Simulation summary

Calculations on model 2 of the a-SiO2/a-InGaZnO4 interface with a nearby O vacancy and added H (1.2 Å into the amorphous InGaZnO4 from interface 1) with hybrid DFT (HSE06) (remark: one site in one model; the passivant doesn't stay bonded at the defect; the defect moves or rebonds away from this site; its depth differs with its charge) yield an integrated spin density in charge state +3 of 0.00 Bohr magnetons, a H–O bond length, the shortest bond of the H atom, in charge state +3 of 0.994 Å and an IAO charge of the H atom, charge state +3 of 0.36 e.
With hybrid DFT (HSE06), we obtain for the H interstitial near the SiO2/4H-SiC(1-100) interface (0.9 Å into the amorphous SiO2 from interface 1, bonded to 1 O at charge +1, bonded to 1 O at charge -1) (remark: one site in one model; the H stays a proton, with its electrons on the stack's own atoms) an integrated spin density in charge state -1 of 0.00 Bohr magnetons, a H–O bond length, the shortest bond of the H atom, in charge state -1 of 0.981 Å and an IAO charge of the H atom, charge state -1 of 0.37 e.
With hybrid DFT (HSE06), we obtain for an O vacancy near the interface of amorphous Al2O3 on amorphous InGaZnO4 (2.4 Å into the amorphous InGaZnO4 from interface 1, at a site bonded to 2 Ga + 1 Zn) (remark: one site in one model) an integrated spin density in charge state 0 of 0.00 Bohr magnetons and a shortest Ga-Zn distance across the vacancy in charge state 0 of 2.50 Å.